formula, space group, case, theory, remark, result
MgSiO₃ (amorphous), -, "reaction Si-O + H2 → Si-H + H-O of one molecule with one Si-O bond, at one 1.56 Å bond chosen for a low-energy saddle point, where the Si under attack has 4 O neighbours and the leaving O has 1 Si and 1 Mg, its other bond lying at 144° to this one", transition-state theory on r²SCAN+rVV10, not checked against measurements; a learned potential made the glass; the search is unsure in glasses with a metal; the attacked bond doesn't fully break; no tunnelling or back reaction, "log10 of the rate per bond in s⁻¹ (in equilibrium with the gas at 1 bar, 400 °C) -6.0; log10 of the rate per bond in s⁻¹ (in equilibrium with the gas at 1 bar, 900 °C) -0.6"
"amorphous Si₂N₂O with surface concentrations [NH₂] = 1.7 nm⁻², [OH] = 3.4 nm⁻² and [NH] = 3.4 nm⁻²", -, "etch step (*N)(*O)2Si(OH) + H2O(g) → (*N)(*O)Si(OH)2 + *OH (H2O breaking the Si-O back bond, with a neighbouring group of the surface as the proton's relay), four-coordinate Si site, Si-O = 1.62/1.63/1.63 Å and Si-N = 1.71 Å in the initial state, 1.63 Å bond dissociates, 1.18 nm² periodic cell", r²SCAN+rVV10, "one patch of a glass that a learned potential made; one site of one small amorphous model; the surface is metastable, as it has a lower form", zero-point correction to the activation barrier (from the adsorbed state) -0.03 eV; zero-point correction to the transition-state energy (relative to the separated reactants) 0.10 eV; zero-point correction to the adsorption energy before reaction 0.13 eV
CH₃CCH(a) → CH₃CC(a) + H(a) on the Al-terminated (10-11) face of Ni₂Al₃, -, -, rev-vdW-DF2, this method missed its lab check, activation barrier from the adsorbed reactant 1.45 eV; energy of the transition state relative to the gas-phase reactant -1.21 eV
HfO₂/SiO₂ on Si₀.₇₅Ge₀.₂₅(001) pseudomorphically strained to Si, -, Si atom (bonded to 3 Si at 2.36 to 2.39 Å and 1 Ge at 2.48 Å; 3.7 Å from the defect's centre; 7.4 Å into the Si0.75Ge0.25 from the Si0.75Ge0.25/SiO2 interface at the channel's upper face) at a Si vacancy (charge -1; spin moment 1 μB; 7.3 Å into the Si0.75Ge0.25 from the Si0.75Ge0.25/SiO2 interface at the channel's upper face) in a stack, PBEsol ΔSCF on HSE06 geometries, atoms' shifts narrowly missed their lab check; one small model of the interface; the alloy is an ordered stand-in; the frozen core made Si's shifts 12% too large in test molecules, initial-state part of the Si 2p shift (relative to the same atom without the defect) -0.25 eV; final-state (screening) part of the Si 2p shift (relative to the same atom without the defect) -0.09 eV
wurtzite ZnO, P63mc, "vanadium (V, which isn't a vacancy) on Zn's site, charge +1, spin 1, about C3v symmetry, nucleus: Zn with 4 O at 1.96 to 2.02 Å, 3.26 Å from the atom with the most spin, mean of 3 alike", r²SCAN on HSE06 geometries, -, quadrupole coupling eQVzz/h of ⁶⁷Zn 9.39 MHz; net spin on the atom (in its Voronoi cell) 0.003 electrons
(110) MgF₂, -, "ligand transfer F* + Ga(NMe2)3 → NMe2* + GaF(NMe2)2, which hands NMe2 to a top Mg atom (originally bonded to 5 F), lateral cell area of 1.58 nm²", HSE06-D3(BJ)//r²SCAN+rVV10, r2SCAN+rVV10 missed its lab check on barriers; a higher saddle may lie on the way; a lower path may exist, "activation barrier (from the adsorbed state) 1.90 eV; transition-state energy (relative to the separated reactants) -0.30 eV; reverse barrier (from the adsorbed products) 0.18 eV; overall barrier (largest rise from any state to a later one, desorption included) 3.91 eV"
TiSi₂O₆ (amorphous), -, one N2 molecule, r²SCAN on r²SCAN+rVV10 geometries, not checked against measurements; a learned potential made the glass, "barrier to permeation (highest point of the easiest path through the glass, relative to the free gas, median over 5 cells) 1.33 eV; barrier to diffusion (highest point of the easiest path through the glass, relative to the lowest site, median over 5 cells) 1.39 eV"
reaction (EtCp)* → CH3CH2CCHCHCHCH* on Co/Si-terminated CoSi2(110), -, -, RPBE//rev-vdW-DF2, not checked against measurements, reaction energy (each species adsorbed separately) 0.34 eV